r²SCAN run on Mg2PtNpO8 [Cmmm] finished: Pt 5d PDOS at EF (states/eV/Pt atom) = 0.29, Np 6d PDOS at EF (states/eV/Np atom) = 0.004, Np 5f PDOS at EF (states/eV/Np atom) = 1.99, O 2p PDOS at EF (states/eV/O atom) = 0.082
r²SCAN run on LaAl3Ge [I4mm] finished: bulk modulus = 75 GPa